Calculated properties

CaCuBi (space group P63/mmc), (0001) surface, ending in half a plane of Ca over CuBi by r2SCAN+rVV10 -> work function 1.8 eV
Co3Ru intermetallic (space group P-6m2), (0001) surface, Ru-terminated, with Co beneath by r2SCAN -> work function 5.2 eV
lanthanum gold antimonide (La3Au3Sb4) (space group I-43d), (100) surface, terminated by a half-occupied layer of La2Au2, with 2 Sb beneath by r2SCAN+rVV10 -> work function 4.1 eV
thulium osmium boride (TmOsB4) (space group Pbam), (100) surface, terminated by B (out of TmOsB), with B, TmOs (out of TmOsB) and B beneath by r2SCAN -> work function 4.4 eV
La2CuAuAl6 intermetallic (space group P4mm), (100) surface, LaAuAl3-terminated, with LaCuAl3 beneath by r2SCAN -> work function 4.0 eV
(110) simple cubic BaBiO3 surface, terminated by a half-occupied layer of O, with BaBiO beneath by r2SCAN -> work function 4.6 eV
TiFe4Sn intermetallic (space group F-43m), (110) surface, TiFe2Sn-terminated, with 2 Fe beneath by r2SCAN -> work function 4.1 eV
MnGa4 intermetallic (space group Im-3m), (110) surface, MnGa2-terminated, with 2 Ga beneath by r2SCAN -> work function 4.5 eV
(10-11) InGeTe2 surface (space group R-3m), In-terminated, with Te beneath by r2SCAN+rVV10 -> work function 4.2 eV
(10-1) Ni4Ge3Si surface (space group Pm), Ge-terminated, with Ge and Ni beneath by r2SCAN -> work function 4.9 eV
yttrium antimonide (Y5Sb3) (space group P63/mcm), (10-11) surface, Sb-terminated, with Y beneath by r2SCAN+rVV10 -> work function 3.3 eV
ZrMn6Sn6 intermetallic (space group P6/mmm), (10-10) surface, ZrMn2Sn2-terminated, with 2 Sn beneath by r2SCAN -> work function 4.1 eV